Computed values

Calculations on Cr(i) in bixbyite In2O3 with DD-RSH-CAM yield a (6+/3+) charge transition level above the VBM of 0.07 eV and a (6+/3+) charge transition level below the CBM of 3.63 eV.